First-principles data

α-BiB3O6 in C2 was studied in GGA-PBE, where its calculated E<sub>g</sub> (direct) equals 4.25 eV.

Within GGA-PBE, the lithium strontium arsenide Li<sub>4</sub>SrAs<sub>2</sub> in R-3m is found to have a magnetic moment of 0.0 Bohr magnetons per atom.